First-principles data

## AgBiP₂S₆ in P1̄, P monovacancy (V_P), site 2i at 0.06 0.39 0.93
r2SCAN+rVV10 with HSE06 band edges results
remark: further charges may be stable
transition level above valence band (+1/-1): 1.02 eV
transition level below conduction band (+1/-1): 0.89 eV
transition level above valence band (-1/-3): 1.75 eV
transition level below conduction band (-1/-3): 0.17 eV

## GaN, C-N pair (C_Ga–Nᵢ)
HSE results
transition level above valence band (+3/+2): 0.56 eV
transition level below conduction band (+3/+2): 2.64 eV
transition level above valence band (+2/+1): 1.18 eV
transition level below conduction band (+2/+1): 2.02 eV
transition level above valence band (+1/0): 1.27 eV
transition level below conduction band (+1/0): 1.93 eV

## La₂Cu₂O₂TeS in P4mm, Zr incorporated on the La sublattice (Zr_La), site 1b at 0.5 0.5 0.27
DD-RSH-CAM results
transition level above valence band (+1/0): 1.91 eV
transition level below conduction band (+1/0): 0.68 eV

## Cu₂HfTe₂S in C2/m, Mg incorporated on the Cu sublattice (Mg_Cu), site 4i at 0.05 0 0.14
HSE results
transition level above valence band (+1/0): 0.38 eV
transition level below conduction band (+1/0): 0.03 eV